Calculated properties

crystal & system & method & remark & log10 k (k in s⁻¹) at 200 °C & log10 k (k in s⁻¹) at 300 °C & log10 k (k in s⁻¹) at 400 °C \\
\hline
near-surface diffusion of atomic N into the Mo(111) slab & the most weakly bound atom of an adsorbed layer of 9.7 N atoms/nm² (5 per cell), with the others left on the surface, from its most stable site on the surface to that up to 2.15 Å deep & r²SCAN+rVV10 + harmonic transition-state theory on rescaled rev-vdW-DF2 geometries and vibrations & not checked against measurements; the layer reconstructs the surface, and other reconstructions may be lower; a whole plane shifted sideways, so it may depend on the slab's size; rough, as the saddle is mainly a motion of other atoms; the saddle leads to a state with another adatom moved & -10.5 & -6.4 & -3.5 \\
surfaceward diffusion of N at C49-TiSi$_{2}$(021) (Si termination) & axes a < c < b, 1.2 N atoms/nm², from its most stable site up to 2.37 Å deep to that on the surface & BEEF-vdW + harmonic transition-state theory on rescaled rev-vdW-DF2 geometries and vibrations & not checked against measurements; the real surface would probably be partly covered by its own adatoms & 3.9 & 5.5 & 6.7 \\